Simulation summary

NiRhP [P-62m, #189] by DFT (PBEsol) -> V/N 11.7 Å3/atom
Cs2PoI6 (111) [Fm-3m, #225], 6.8 Å film by LAK -> CBM depth below vacuum 3.72 eV
SnGe4Si [Cm, #8] by DFT (PBEsol) -> elastic-constant Debye temperature TD 331.5 K
SrMg6Zn4 [P-6m2], Ca substituting for Mg (12-fold site), 1 in 18 by r2SCAN meta-GGA -> a 7.780 Å, unit-cell parameter c 4.533 Å, doped-site bond distance d_avg, averaged over the 12 nearest neighbours 3.262 Å, relative change in volume per atom 2.110 %
SiO2 [P6322] by GW (G0W0 from r²SCAN) -> computed largest gap near EF 8.666 eV, computed HOMO-LUMO gap 8.666 eV; vs observed: SiO2 (α-quartz, P3121): band gap = 8.9 eV
Al3PdRh2Hf3 [P31m, #157] by DFT (PBEsol) -> density of electronic states g(E) within roughly 0.4 eV on either side of the Fermi level 0.480 states/eV per atom
GaIn2P2Sb [I-4m2, #119], Cd_In, 1 in 10 by r²SCAN+rVV10 (remark: doubtful: it includes the strain energy of another functional's geometry) -> ΔE_sub 0.47 eV
CsZnAs [P-6m2], (11-20) surface, 10.6 Å film by PET-OMat-S (machine-learned potential) -> surface energy 0.23 J m⁻²
CsRb2IrO4 [I-4m2], F substituting for O, 1 in 16 by HSE06 hybrid DFT -> computed HOMO-LUMO gap 1.225 eV, total spin moment ms of the cell 7 Bohr magnetons, maximum spin magnetic moment on a single atom 0.805 Bohr magnetons
MgPSe3 [R-3, #148], sheet, 1 layer by HSE06+D3 -> ionization potential 6.58 eV
Ca2MgPt2, (100) film, about 9 Å thick by r2SCAN meta-GGA (remark: doubtful) -> density of electronic states g(E) within roughly 0.2 eV on either side of the Fermi level 0.426 states/eV per atom
Hf2AgPdCu2 [I4/mmm] by WC -> ΔHf -0.32 eV per atom
ZnBaSe2 (101) [P42/m, #84], 8.5 Å film by EV93 -> ionization potential 5.11 eV
FeMn2S4 [Cm] by r2SCAN meta-GGA -> density of electronic states g(E) within roughly 0.4 eV on either side of the Fermi level 0.457 states/eV per atom, maximum spin magnetic moment on a single atom 3.862 Bohr magnetons
WS3 [Pm-3m, #221] by DFT (PBEsol) -> B0 103 GPa
B20 GaPd, Sn_Ga, 1 in 16 by HSE06 hybrid DFT -> density of electronic states g(E) within roughly 0.4 eV on either side of the Fermi level 0.203 states/eV per atom
Pb6S2Se3Te [Pm, #6], Ge_Pb (site 5 of 6), 1 in 12 by HSE06 hybrid DFT (remark: doubtful: it includes the strain energy of another functional's geometry) -> ΔE_sub 1.01 eV
SnAg14Ge [Amm2, #38], neutral V_Ag (site 3 of 7), 32-atom cell by DFT-LDA -> density of electronic states g(E) within roughly 0.4 eV on either side of the Fermi level 0.291 states/eV per atom
Zn2AuLa8 [P-1, #2] by HSEsol -> density of electronic states g(E) within roughly 0.4 eV on either side of the Fermi level 0.856 states/eV per atom
Ag3Te2 (001) [P-421m, #113], 10.2 Å film by DFT (PBEsol) -> mean NN distance 2.763 Å, slab thickness between the outermost nuclei 8.198 Å, shortest interatomic contact 2.724 Å
In4ScY2La (10-10) [R-3m, #166], 7.6 Å film by DFT-LDA (remark: doubtful: it includes the strain energy of another functional's geometry) -> surface energy 1.14 J m⁻²
InCuPd2 [I4/mmm, #139] by DFT (PBEsol) -> C13 147.6 GPa, C33 200.2 GPa, C44 80.20 GPa, Poisson's ratio (Hill) 0.353, longitudinal wave speed cL in a polycrystal 4.645 km/s, vt (polycrystal) 2.213 km/s
Ba2SeTe [P4/mmm], neutral Ba vacancy (next to 4 Se and 2 Te), 32-atom cell by r2SCAN meta-GGA (remark: doubtful: the moment doesn't fit the electron count, so bands are partly filled on this k-mesh) -> computed largest gap near EF 2.133 eV, computed HOMO-LUMO gap 0.000 eV
AlCd2AgTe4 [I-42m, #121], Sb_Te, 1 in 16 by DFT-LDA (remark: doubtful: it includes the strain energy of another functional's geometry) -> ΔE_sub 1.37 eV